compound & theory & remark & result \\
\hline
O_i in a-InGaZnO$_4$ & DD-PBE0 & a learned potential made the glass; not checked against measurements; it may sooner change its charge at some sites; a lower hop is often missed & standard deviation over sites of the lowest single-hop barrier (charge -2, the spare oxide ion moves on) 0.32 eV \\
Cl_i in a-In$_2$O$_3$ & HSE06 hybrid DFT & a learned potential made the glass; not checked against measurements; a lower hop is often missed; one hop doesn't show how mobile it is & standard deviation over sites of the lowest single-hop barrier for Cl migration, charge -1 0.58 eV \\
O_i in a-Ga$_2$O$_3$ & DD-PBE0 & a learned potential made the glass; not checked against measurements; a lower hop is often missed & standard deviation over sites of the lowest single-hop barrier (charge -2, the spare oxide ion moves on) 0.43 eV \\
one H substituting for O in amorphous In-Ga-Sn oxide (In:Ga:Sn = 1:1:1) & HSE06 (relaxed in HSE06) & a learned potential made the glass; not checked against measurements; in r2SCAN it would probably ionise first at some sites & σ(E$_m$,min) over sites, metal-bound H → OH, q = +1 0.51 eV \\
interstitial chlorine in amorphous indium gallium zinc oxide (In:Ga:Zn = 5:1:3) & r2SCAN meta-GGA & a learned potential made the glass; not checked against measurements; a lower hop is often missed; one hop doesn't show how mobile it is & standard deviation over sites of the lowest single-hop barrier for Cl migration, charge -1 0.81 eV \\
an O vacancy in amorphous In-Nb oxide (In:Nb = 5:1) & HISS & a learned potential made the glass; not checked against measurements & standard deviation among sites of the lowest single-hop migration barrier of the vacancy, charge state +2 0.42 eV \\
substitutional Cl at the O site in a-InGaZnO with In:Ga:Zn = 1:1:4 & HSE06 hybrid DFT & a learned potential made the glass; not checked against measurements; a lower hop is often missed; one hop doesn't show how mobile it is & standard deviation over sites of the lowest single-hop barrier for Cl migration, charge +1 0.47 eV \\
O-vacancy defect in an a-In-Sn-O film composition of In:Sn = 5:1 (atomic) & r2SCAN meta-GGA & a learned potential made the glass; not checked against measurements & standard deviation among sites of the lowest single-hop migration barrier of the vacancy, charge state +2 0.37 eV \\
interstitial H in amorphous SnO2 & DD-PBE0 & a learned potential made the glass; not checked against measurements; only 4 of 18 sites gave a value; in r2SCAN it would probably ionise first at some sites; a larger cell would probably lower r2SCAN's barrier at some sites & σ(E$_m$,min) over sites, metal-bound H → OH, q = -1 0.43 eV \\
H at an O vacancy site in amorphous In Si oxide with In and Si in the atomic ratio 14:1 & HSE06 hybrid DFT & a learned potential made the glass; not checked against measurements; in r2SCAN it would probably ionise first at some sites & σ(E$_m$,min) over sites, metal-bound H → OH, q = +1 0.23 eV; site-to-site standard deviation of the lowest H hopping barrier, metal-to-metal hops, q = +1 0.28 eV \\
H at an O vacancy site in amorphous In Sc oxide with In and Sc in the atomic ratio 5:1 & HSE06 hybrid DFT & a learned potential made the glass; not checked against measurements; in r2SCAN it would probably ionise first at some sites & σ(E$_m$,min) over sites, metal-bound H → OH, q = +1 0.30 eV \\
oxygen vacancy in amorphous indium–gallium–tin oxide (In:Ga:Sn atomic ratio 4:1:1) & r2SCAN meta-GGA & a learned potential made the glass; not checked against measurements & standard deviation among sites of the lowest single-hop migration barrier of the vacancy, charge state +2 0.34 eV \\
interstitial hydrogen in amorphous indium tungsten zinc oxide (In:W:Zn = 3:1:2) & HISS & a learned potential made the glass; not checked against measurements & site-to-site standard deviation of the minimum single-hop proton migration barrier to another O, q = +1 0.32 eV; σ(E$_m$,min) over sites, metal-bound H → OH, q = -1 0.33 eV \\
interstitial oxygen in amorphous indium gallium zinc oxide (In:Ga:Zn = 3:1:1) & HSE06 hybrid DFT & a learned potential made the glass; not checked against measurements; it may sooner change its charge at most sites; a lower hop is often missed & standard deviation over sites of the lowest single-hop barrier (charge -2, the spare oxide ion moves on) 0.37 eV; standard deviation over sites of the lowest single-hop barrier (charge 0, the O-O bond passes to another pair of O) 0.24 eV \\
interstitial chlorine in amorphous indium gallium zinc oxide (In:Ga:Zn = 2:1:2) & r2SCAN meta-GGA & a learned potential made the glass; not checked against measurements; a lower hop is often missed; one hop doesn't show how mobile it is & standard deviation over sites of the lowest single-hop barrier for Cl migration, charge -1 0.41 eV \\
F interstitial in an amorphous In-Ga mixed oxide (In:Ga = 3:1 by moles of metal) & HSE06 hybrid DFT & a learned potential made the glass; not checked against measurements; a lower hop is often missed; one hop doesn't show how mobile it is & standard deviation over sites of the lowest single-hop barrier for F migration, charge -1 0.43 eV \\